Computed values

Q: What does rev-vdW-DF2 give for CH$_{3}$C(C)CH* → CH$_{3}$C(C)C* + H* on Ru(0001) (remark: not checked against measurements)?
A: The ΔE$_{r}$ (each adsorbed species calculated separately) is 0.07 eV.

Task: estimate the harmonic transition-state theory on RPBE//rev-vdW-DF2 result for *C$_{2}$H$_{6}$ → *C$_{2}$H$_{5}$ + *H on t-WSi$_{2}$(112) (tetragonal phase, Si-terminated).
Answer: common logarithm of the rate constant of the back reaction in s⁻¹ per site, at 300 °C and unit coverages -6.0 and log10 of the reactive sticking coefficient at 300 °C -15.7

Q: What does HISS give for a Ga dangling bond (backed by two As and one O) with added Cl near the interface of Al2O3 on Ga-terminated GaAs(001) (0.5 Å inside GaAs from interface 2, where its bottom cation-terminated (001) surface meets Al$_{2}$O$_{3}$) (remark: one site in one model; the site was built around H, so may be tight; a lower structure may be missing; not checked against measurements)?
A: The binding energy E$_{b}$ referenced to an isolated Cl atom, positive for a bound state, with the defect charge unchanged at 0 is 3.77 eV, the binding energy of Cl in the p-type limit (E$_{F}$ at the GaAs VBM, free-atom reference, positive if bound) is 2.73 eV, the Cl binding energy E$_{b}$ (free-atom reference, positive if bound, E$_{F}$ at GaAs midgap) is 3.54 eV and the binding energy relative to an isolated Cl atom with the Fermi level at the conduction band minimum of GaAs (positive = bound) is 3.50 eV.

Task: estimate the ωB97M-V//ωB97X-D3(BJ) result for the gas-phase dissociation HfPhCl3⁻ → HfCl3 + Ph⁻ (remark: not checked against measurements).
Answer: ΔE of dissociation at 0 K 3.71 eV

Task: estimate the r2SCAN result for an O atom (bonded to 1 In and 3 Zn; 2.74 Å from the defect) at an O vacancy holding one H (charge +1; as H on metal; the missing O was bonded to 1 In and 3 Zn; nearest metals In at 1.9 Å, Zn at 2.0 Å, Zn at 2.0 Å, Zn at 2.3 Å and Zn at 3.4 Å) in amorphous indium-zinc oxide (1:3 In:Zn) (remark: such values missed their lab check; a learned potential made the glass; includes a lasting rearrangement of the glass).
Answer: NQCC C_Q for ¹⁷O -2.41 MHz and electric-field-gradient (EFG) asymmetry η 0.82

Q: What does r2SCAN+rVV10 give for an isolated GeO$_{2}$(001) slab of 10 cation planes built from the α-PbO$_{2}$-like Pbcn phase (Miller indices referred to a 4.3 × 5.3 × 4.8 Å cell, clean surface) (remark: not checked against measurements)?
A: The mean Bader charge of the cations in cation layer 1, counted inward from the surface and averaged over the two faces is 2.44 e, the mean Bader charge of the cations in cation layer 2, counted inward from the surface and averaged over the two faces is 2.58 e, the mean Bader charge of the cations in cation layer 3, counted inward from the surface and averaged over the two faces is 2.59 e, the mean Bader charge of the cations in cation layer 4, counted inward from the surface and averaged over the two faces is 2.59 e and the mean Bader charge of the cations in cation layer 5, counted inward from the surface and averaged over the two faces is 2.59 e.

Q: What does scalar-relativistic ωB97M-V give for an isolated pair of neutral Fe and W atoms (lowest electronic state found, spin-unrestricted) (remark: unlike r2SCAN's)?
A: The number of spin-up minus spin-down electrons with the atoms 0.4 Å apart is 0.00.

Task: estimate the ωB97M-V without VV10//ωB97X-D3(BJ) result for gaseous TeF4 (name: tellurium tetrafluoride) (remark: not checked against measurements).
Answer: static isotropic electronic polarizability α$_{iso}$ 5.74 Å³

Task: estimate the r2SCAN+rVV10 result for the reaction Cl* + H* → HCl(g) (recombinative desorption) at the two atoms of one dimer (Si-Cl and C-H) on otherwise hydrogen-terminated Si(001) 2x1 surface (A = 2.36 nm² per surface cell).
Answer: TS distance between the Cl and H atoms that become bonded 1.49 angstrom, d(C–H) at the TS (bond cleaved) 1.49 angstrom, d(Si–Cl) at the TS (bond cleaved) 3.48 angstrom and lower bound on ν‡ (imaginary mode, absolute value) 571 cm^-1

Task: estimate the ωB97M-V//ωB97X-D3(BJ) result for the gas-phase dissociation ZnH(SiMe3) → Zn(SiMe3) + H (remark: not checked against measurements).
Answer: BDE at 0 K 3.23 eV

Task: estimate the r2SCAN-D4/SMD//B3LYP-D4 result for the Si–H cleavage reaction of SiF$_{3}$-H with HF$_{2}$⁻ in water (associative alternative to the lowest reaction path identified, at 1 M etchant with 3 more explicit waters) (remark: this method missed its lab check; rough, as a constrained structure stands in for a saddle).
Answer: activation free energy at 25 °C (largest rise from the reactants or any earlier minimum) 26.4 kJ mol⁻¹

Task: estimate the optB88-vdW//r2SCAN+rVV10 result for the reaction Hf(NO3)4 → Hf(NO3)3* + NO3* on amorphous Al2O3 with 7.2 OH per nm² (1.11 nm² cell) (remark: r2SCAN+rVV10 missed its lab check on barriers; a lower path may exist; includes a surface proton's move; one patch of a glass that a learned potential made; other bonds change too; the slab has a lower form).
Answer: activation barrier from the adsorbed state 1.78 eV

Q: What does r2SCAN give for a free-standing 0.76 nm thick (110) film of Cu (Fm$\bar{3}$m) (slab of 6 atomic layers, ordered N adlayer (5.5 atoms/nm²) on the top surface) (remark: the adsorbed layer is unstable against desorbing as molecules)?
A: The density of states at the Fermi energy per conductor atom is 0.203 states/(eV atom).

Q: What does r2SCAN+rVV10 give for a surface Ir atom (bonded to H and 9 Ir, and to C of the adsorbate; level with the adsorbate-free surface's top heavy atom) beside reacted BMe3 (split into C2H6B (on Ir) and CH3 (on Ir)) on bare (111)-oriented iridium surface (adsorbed at an areal density of 0.98/nm²) (remark: other products may be lower)?
A: The length of the Ir–H bond is 1.83 angstrom, the min. Ir-Ir bond distance is 2.67 angstrom, the upper end of the Ir–Ir bond-length range is 2.78 angstrom and the r(Ir_surf–C_ads) is 2.34 angstrom.

Q: What does rev-vdW-DF2 give for solid Mo(C5H5)(CF3)(CO)3 (CF3 has SMILES F[C-](F)F) (molecular crystal, space group P1, 1 formula unit per primitive cell) (remark: this method missed its lab check on differences between like compounds; probably too high, as the crystal has no thermal expansion or disorder)?
A: The sublimation entropy ΔS$_{sub}$ at 298 K and 1 bar is 204 J/(mol K).

Task: estimate the TASK result for amorphous In_3Hf_1Zn_2O_x (remark: a learned potential made the glass; not checked against measurements).
Answer: mean m$_{e}$* 0.324 m_e

Task: estimate the B2GP-PLYP-D3(BJ)//ωB97X-D3(BJ) result for the gas-phase dissociative electron attachment e⁻ + WH2Cl3 → WHCl3⁻ + H (remark: not checked against measurements; a structure keeps a stray imaginary mode).
Answer: E$_{th}$ (thermochemical, 0 K) 0.38 eV

Task: estimate the transition-state theory on r2SCAN+rVV10 result for the reaction SiMe3* → SiMe2* + Me* (further dissociation; following SiMe3(NMe2) → SiMe3* + NMe2*; the grafted Si is bonded to one Al of the surface) on bare Al(111) (1.10 nm² cell) (remark: not checked against measurements).
Answer: log10 of the rate constant in s⁻¹ from the start of the path at 100 °C -4.6, log10 of the rate constant in s⁻¹ from the start of the path at 200 °C -0.9, log10 of the rate constant in s⁻¹ from the start of the path at 300 °C 1.5 and log10 of the rate constant in s⁻¹ from the start of the path at 400 °C 3.1

Q: What does HSE06 on r2SCAN geometries give for a Zn atom (bonded to 4 O at 1.92 to 2.07 Å) in InGaZnO$_{4}$ (amorphous, low density, 5.24 g/cm³) (no defects, quench #5) (remark: such values missed their lab check; a learned potential made the glass)?
A: The ⁶⁷Zn NMR quadrupolar coupling parameter C_Q is -16.2 MHz.

Task: estimate the PBEsol on rescaled r2SCAN geometries result for a free-standing 1.32 nm diameter [100] nanowire of Nb (Im$\bar{3}$m) (25 atoms per unit cell) (remark: functionals differ widely on its moments).
Answer: density of states at the Fermi level 1.60 states/(eV atom)

Task: estimate the HSE06 on r2SCAN+rVV10 geometries result for an unsupported MgO(100) film (NaCl structure, Fm-3m, 4 cation layers) (bare surfaces) (remark: not checked against measurements; the k-mesh can miss a band edge).
Answer: E$_{vac}$ − E$_{VBM}$ averaged over both surfaces 6.10 eV, electron affinity averaged over both surfaces 1.15 eV and calculated energy gap (counting any surface states) 4.96 eV

Task: estimate the harmonic transition-state theory on RPBE//rev-vdW-DF2 result for the reaction SiHBr3* → SiBr3* + H* on Si-terminated NbSi2(10-12) (remark: no saddle was found on the path).
Answer: common logarithm of the rate constant of the back reaction in s⁻¹ per site, at 300 °C and unit coverages 6.0 and log10 of the reactive sticking coefficient at 300 °C -7.0

Task: estimate the r2SCAN-D4//ωB97X-D3(BJ) result for gaseous WHF4 (name: tetrafluorohydridotungsten) (remark: not checked against measurements).
Answer: IP_vert 9.25 eV, AIE 8.67 eV, EA (vertical) 1.42 eV, EA (adiabatic) 2.09 eV and vertical photodetachment energy of the anion 2.59 eV

Task: estimate the r2SCAN on r2SCAN+rVV10 geometries result for an Al atom (in AlCl2; bonded to 2 Cl, and to 2 Ru of the surface) of reacted AlCl3 (split into AlCl2 (on Ru) and Cl (on Al and Ru)) on clean (110)-oriented RuAl surface (adsorbed at an areal density of 1.00/nm²) (remark: other products may be lower).
Answer: ground-state Bader charge of Al 2.00 e, Al Bader charge (core-hole state, incl. hole charge) 1.19 e and Bader electron gain ΔN of the adsorbate in response to core ionization (overestimates the transferred charge) 1.61